DFT results

Formula; Space group; Case; Theory; Result; measured
ordered HgS0.6Se0.4; R3m, #160; -; DFT (PBEsol); "ρ_calc 7.813 g/cm3; average nearest-neighbor distance 2.563 Å; unit-cell parameter a 4.224 Å; lattice parameter c 51.88 Å; Hg-site bond length averaged over the 4 nearest neighbours 2.590 Å"; -
AlNbO4; P-4m2, #115; -; DFT (PBE); "ρ_calc 5.062 g/cm3; average nearest-neighbor distance 1.909 Å; unit-cell parameter a 3.402 Å; lattice parameter c 5.213 Å; Al-site bond length averaged over the 4 nearest neighbours 1.910 Å"; -
Al3Ga2InN6; Pm, #6; -; r2SCAN meta-GGA; "ρ_calc 5.039 g/cm3; average nearest-neighbor distance 1.914 Å; unit-cell parameter a 5.537 Å; b-axis length 3.188 Å; lattice parameter c 7.829 Å; ∠(a, c) of the conventional cell 90.08 degrees"; -
ordered MoS1.5Te0.5; P3m1, #156; -; PBE+D3(BJ); "ρ_calc 6.132 g/cm3; average nearest-neighbor distance 2.458 Å; unit-cell parameter a 3.230 Å; lattice parameter c 12.46 Å; average distance from the Mo site to its first coordination shell 2.411 Å"; -
tetragonal perovskite BaO3Ti; -; -; r2SCAN meta-GGA; "ρ_calc 5.981 g/cm3; average nearest-neighbor distance 2.095 Å; unit-cell parameter a 3.981 Å"; density = 6.08 g/cm³ (tetragonal, 293 K), a = 3.994, c = 4.022 Å (tetragonal, polycrystal, X-ray diffraction)
HfO6Zr2; P-3m1, #164; -; DFT (PBE); "ρ_calc 7.603 g/cm3; average nearest-neighbor distance 2.205 Å; unit-cell parameter a 3.610 Å; lattice parameter c 8.844 Å; Hf-site bond length averaged over the 8 nearest neighbours 2.203 Å"; -
CdO; F-43m; -; DFT (PBEsol); "ρ_calc 6.530 g/cm3; average nearest-neighbor distance 2.197 Å; unit-cell parameter a 5.074 Å; Cd-site bond length averaged over the 4 nearest neighbours 2.197 Å"; CdO (rock-salt, Fm-3m): density = 8.15 g/cm³
rock-salt PbSe; Fm-3m; -; DFT (PBE); "ρ_calc 7.906 g/cm3; average nearest-neighbor distance 3.109 Å; unit-cell parameter a 6.218 Å; Se-site bond length averaged over the 6 nearest neighbours 3.109 Å"; density = 8.15 g/cm³ (cubic), a = 6.14 Å (rock salt, 298 K)
A15 GeV3; Pm-3n, #223; (001)-plane biaxial strain: -1.5%; DFT-LDA; "ρ_calc 7.454 g/cm3; average nearest-neighbor distance 2.345 Å; shortest Ge–neighbor distance in the first coordination shell 2.587 Å; longest Ge bond length in the first coordination shell 2.622 Å; out-of-plane strain ε⊥ for the (001) orientation 1.982 %"; -
rhombohedral AlLaO3; -; -; DFT (PBE); "ρ_calc 6.341 g/cm3; average nearest-neighbor distance 2.039 Å; unit-cell parameter a 5.421 Å; lattice parameter c 13.21 Å; smallest separation between any aluminum atom and another atom 1.925 Å"; density = 6.51 g/cm³ (rhombohedral perovskite), a = 3.78 Å (perovskite)
TiWS2Se2; P-6m2; -; PBE+D3(BJ); "ρ_calc 6.624 g/cm3; average nearest-neighbor distance 2.480 Å; unit-cell parameter a 3.291 Å; lattice parameter c 12.13 Å; W-site bond length averaged over the 6 nearest neighbours 2.536 Å"; -
BiCuS2; R3m, #160; -; DFT (PBEsol); "ρ_calc 6.196 g/cm3; average nearest-neighbor distance 2.387 Å; unit-cell parameter a 3.828 Å; lattice parameter c 21.33 Å; average distance from the S site to its first coordination shell 2.256 Å"; BiCuS2 (emplectite, Pnma): density = 6.38 g/cm³ (298 K)